First-principles data

Formula; Symmetry; Method; Bulk modulus [GPa]
BaZnGaF7; P21/c; DFT-r2SCAN; 67
RbRuS2; C2/c; DFT-r2SCAN; 27
K2HfF6; C2/c; r2SCAN+rVV10; 53
NbIn31Sb32; P-43m; r2SCAN+rVV10; 47
LaMg3Sb3; R-3; r2SCAN+rVV10; 43
DyPdIn5; P4/mmm; DFT-r2SCAN; 72
HgZn2S3; Cc; r2SCAN+rVV10; 74
Fe3AlSi2; P6/mmm; DFT-r2SCAN; 148
Li6Nb2O7; P-1; DFT-r2SCAN; 103
Ag2MgSiSeS3; Cm; DFT-r2SCAN; 60
Ti6PtSn; Pm-3; DFT-r2SCAN; 142
La2O(CN2)2; C2/c; DFT-r2SCAN; 99
Y2ThCo; Pnma; DFT-r2SCAN; 57
Li2PdSb; F-43m; r2SCAN+rVV10; 76
Sc8As4S3; C2/m; DFT-PBEsol; 90
Pt2Cu; C2/m; DFT-r2SCAN; 236
Sc6FeSb2; P-62m; DFT-r2SCAN; 75
Cu2ZnSnSe2S2; C2; DFT-r2SCAN; 70
CrNiRh2; P4/mmm; DFT-r2SCAN; 203
Pd14AgSb; P4/mmm; DFT-r2SCAN; 175
GdThTe6; Amm2; DFT-r2SCAN; 35
Sr3Pt2; R-3; DFT-r2SCAN; 38
CaAs; P-62m; r2SCAN+rVV10; 52
Ti2TaC2; C2/c; DFT (LDA); 214